Relaxed structures from a DFT study of Cl on Te's site next to interstitial H in CdTe (F-43m)

They can include metastable forms, forms that only their symmetry keeps from distorting, and reference structures, such as a clean host or a free molecule. Many lattices were held, and may come from another functional. Learned potentials proposed many of the starting structures, and made any amorphous part.

A supercell with the defect (32 Cd, 1 Cl, 1 H and 31 Te atoms), relaxed in r2SCAN:
65
Lattice="0 0 13.1147 0 13.1149 0 -13.1149 0 0" pbc="T T T"
Cd -13.057 0.09 0.089
Cd -9.909 3.257 0.074
Te -4.894 1.615 1.623
Te -8.105 4.873 1.578
Te -1.661 4.958 1.615
Te -4.969 8.243 1.593
Te -8.255 11.508 1.638
Te -1.6 11.477 1.632
Te -11.44 8.141 1.699
Te -11.613 1.845 1.847
Cd -9.902 0.08 3.246
Cd -9.573 6.62 3.19
Cd -3.313 6.621 3.214
Cd -6.491 3.283 3.283
Cd -13.09 9.849 3.281
Cd -6.574 9.901 3.259
Cd -3.258 13.103 3.263
Cd -0.158 3.626 3.631
Cl -10.592 4.819 4.807
Te -8.108 1.575 4.88
Te -4.86 4.919 4.92
Te -1.695 8.259 4.873
Te -11.455 11.483 4.919
Te -4.9 11.477 4.916
Te -1.673 1.609 4.964
H -0.287 4.926 4.988
Te -8.128 8.236 4.959
Cd -0.251 6.275 6.279
Cd -13.101 -0.001 6.553
Cd -9.588 3.205 6.607
Cd -3.323 3.221 6.616
Cd -6.492 6.555 6.553
Cd -9.918 9.764 6.569
Cd -3.278 9.869 6.586
Cd -6.569 13.042 6.585
Te -11.621 7.991 7.993
Te -11.449 1.702 8.14
Te -4.969 1.586 8.249
Te -8.13 4.952 8.238
Te -4.904 8.218 8.226
Te -8.267 11.433 8.198
Te -1.606 11.477 8.216
Te -1.707 4.871 8.267
Cd -9.878 0.011 9.824
Cd -13.096 3.292 9.846
Cd -9.91 6.583 9.758
Cd -13.069 9.753 9.751
Cd -6.589 9.848 9.839
Cd -6.577 3.257 9.896
Cd -3.281 6.586 9.873
Cd -3.261 13.107 9.857
Te -8.26 8.196 11.438
Te -8.26 1.635 11.513
Te -1.599 1.626 11.484
Te -11.453 4.92 11.48
Te -4.901 4.907 11.482
Te -1.606 8.211 11.484
Te -11.517 11.477 11.474
Te -4.931 11.476 11.479
Cd -6.566 6.583 13.038
Cd -6.583 0.002 13.11
Cd -3.256 3.262 13.104
Cd -13.095 6.56 13.111
Cd -9.875 9.837 13.113
Cd -3.263 9.861 13.103

A supercell with the defect (32 Cd, 1 Cl, 1 H and 31 Te atoms), relaxed in HSE06:
65
Lattice="0 0 13.1147 0 13.1149 0 -13.1149 0 0" pbc="T T T"
Cd -13.062 0.087 0.085
Cd -9.91 3.259 0.072
Te -4.892 1.617 1.622
Te -8.105 4.875 1.573
Te -1.668 4.968 1.614
Te -4.971 8.246 1.592
Te -8.253 11.511 1.639
Te -1.603 11.477 1.633
Te -11.432 8.146 1.693
Te -11.614 1.839 1.839
Cd -9.906 0.077 3.249
Cd -9.568 6.619 3.191
Cd -3.325 6.62 3.216
Cd -6.497 3.279 3.279
Cd -13.088 9.844 3.276
Cd -6.572 9.903 3.261
Cd -3.258 13.104 3.264
Cd -0.185 3.62 3.623
Cl -10.563 4.804 4.795
Te -8.107 1.569 4.88
Te -4.873 4.918 4.919
Te -1.701 8.26 4.866
Te -11.461 11.482 4.919
Te -4.898 11.477 4.916
Te -1.679 1.609 4.972
H -0.248 4.937 4.989
Te -8.128 8.24 4.957
Cd -0.271 6.292 6.295
Cd -13.098 0.001 6.558
Cd -9.578 3.2 6.609
Cd -3.334 3.222 6.616
Cd -6.497 6.558 6.557
Cd -9.916 9.768 6.568
Cd -3.276 9.868 6.583
Cd -6.565 13.041 6.584
Te -11.618 8.003 8.003
Te -11.44 1.694 8.145
Te -8.131 4.951 8.242
Te -4.902 8.217 8.223
Te -8.262 11.433 8.197
Te -1.608 11.478 8.215
Te -4.971 1.587 8.251
Te -1.711 4.864 8.265
Cd -9.87 0.005 9.831
Cd -13.094 3.284 9.841
Cd -9.912 6.578 9.762
Cd -13.072 9.759 9.757
Cd -6.587 9.844 9.838
Cd -6.575 3.26 9.899
Cd -3.279 6.584 9.871
Cd -3.263 13.106 9.858
Te -8.258 8.195 11.436
Te -8.258 1.637 11.514
Te -1.602 1.628 11.482
Te -11.461 4.918 11.48
Te -4.899 4.909 11.482
Te -1.608 8.211 11.484
Te -11.515 11.477 11.475
Te -4.933 11.475 11.478
Cd -6.563 6.583 13.038
Cd -6.581 0.003 13.112
Cd -3.255 3.264 13.106
Cd -13.092 6.565 13.113
Cd -9.867 9.84 13.11
Cd -3.264 9.861 13.103

A supercell with the defect (32 Cd, 1 Cl, 1 H and 31 Te atoms), relaxed in PBEsol:
65
Lattice="0 0 13.1147 0 13.1149 0 -13.1149 0 0" pbc="T T T"
Cd -13.09 6.569 0
Cd -13.065 0.085 0.083
Cd -9.912 3.259 0.069
Te -4.891 1.617 1.625
Te -8.104 4.872 1.571
Te -1.667 4.968 1.615
Te -4.969 8.243 1.594
Te -8.249 11.51 1.64
Te -1.604 11.477 1.635
Te -11.426 8.147 1.693
Te -11.615 1.836 1.836
Cd -9.905 0.077 3.244
Cd -9.563 6.614 3.193
Cd -3.325 6.618 3.218
Cd -6.5 3.278 3.279
Cd -13.085 9.845 3.273
Cd -6.573 9.899 3.261
Cd -3.26 13.103 3.266
Cd -0.191 3.619 3.623
Cl -10.549 4.791 4.779
Te -8.107 1.566 4.879
Te -4.874 4.918 4.92
Te -1.703 8.263 4.865
Te -11.462 11.483 4.918
Te -4.901 11.477 4.917
Te -1.68 1.611 4.973
H -0.215 4.929 4.998
Te -8.13 8.24 4.96
Cd -0.289 6.292 6.295
Cd -13.098 0.004 6.558
Cd -9.577 3.205 6.602
Cd -3.338 3.223 6.614
Cd -6.501 6.557 6.557
Cd -9.921 9.769 6.57
Cd -3.279 9.871 6.584
Cd -6.567 13.043 6.584
Te -11.625 8.005 8.005
Te -11.437 1.694 8.145
Te -8.133 4.953 8.244
Te -4.902 8.215 8.223
Te -8.261 11.431 8.198
Te -1.609 11.48 8.215
Te -4.971 1.587 8.25
Te -1.716 4.862 8.267
Cd -9.867 0.007 9.829
Cd -13.092 3.283 9.839
Cd -9.915 6.584 9.763
Cd -13.076 9.763 9.759
Cd -6.586 9.844 9.837
Cd -6.577 3.26 9.895
Cd -3.282 6.584 9.873
Cd -3.265 13.108 9.857
Te -8.254 8.195 11.437
Te -8.255 1.637 11.515
Te -1.603 1.629 11.483
Te -11.462 4.92 11.48
Te -4.901 4.909 11.482
Te -1.609 8.21 11.486
Te -11.513 11.478 11.475
Te -4.931 11.475 11.479
Cd -6.563 6.582 13.04
Cd -6.579 0.004 13.111
Cd -3.257 3.265 13.105
Cd -9.865 9.842 13.109
Cd -3.266 9.861 13.104

A supercell with the defect (32 Cd, 1 Cl, 1 H and 31 Te atoms), relaxed in RPBE:
65
Lattice="0 0 13.1147 0 13.1149 0 -13.1149 0 0" pbc="T T T"
Cd -9.886 9.835 0.002
Cd -13.051 0.09 0.089
Cd -9.916 3.254 0.086
Te -4.9 1.614 1.621
Te -8.098 4.869 1.574
Te -1.658 4.955 1.61
Te -4.978 8.248 1.59
Te -8.263 11.512 1.635
Te -1.596 11.475 1.63
Te -11.442 8.138 1.702
Te -11.632 1.855 1.856
Cd -9.905 0.091 3.238
Cd -9.56 6.63 3.185
Cd -3.308 6.632 3.202
Cd -6.483 3.29 3.291
Cd -13.084 9.85 3.285
Cd -6.577 9.913 3.26
Cd -3.258 13.102 3.254
Cd -0.158 3.621 3.628
Cl -10.6 4.825 4.809
Te -8.102 1.571 4.877
Te -4.838 4.918 4.919
Te -1.691 8.263 4.876
Te -11.443 11.484 4.917
Te -4.893 11.477 4.917
Te -1.677 1.604 4.962
H -0.289 4.913 4.994
Te -8.119 8.241 4.966
Cd -0.24 6.272 6.278
Cd -6.48 6.546 6.546
Cd -13.1 13.109 6.545
Cd -9.581 3.199 6.615
Cd -3.326 3.207 6.63
Cd -9.922 9.756 6.573
Cd -3.274 9.868 6.594
Cd -6.573 13.029 6.587
Te -11.633 7.98 7.981
Te -11.458 1.705 8.134
Te -8.124 4.957 8.242
Te -4.908 8.22 8.228
Te -8.278 11.43 8.201
Te -1.599 11.478 8.22
Te -4.983 1.581 8.257
Te -1.709 4.874 8.269
Cd -9.912 6.589 9.749
Cd -13.058 9.747 9.747
Cd -9.891 0.018 9.819
Cd -13.095 3.297 9.847
Cd -6.593 9.851 9.841
Cd -6.584 3.259 9.91
Cd -3.278 6.596 9.875
Cd -3.26 13.109 9.856
Te -8.269 8.2 11.435
Te -8.274 1.634 11.517
Te -1.594 1.624 11.483
Te -11.443 4.919 11.478
Te -4.894 4.907 11.483
Te -1.6 8.215 11.487
Te -11.522 11.477 11.472
Te -4.931 11.476 11.478
Cd -6.568 6.586 13.027
Cd -6.587 0.001 13.105
Cd -3.255 3.254 13.105
Cd -13.089 6.556 13.106
Cd -3.265 9.86 13.105
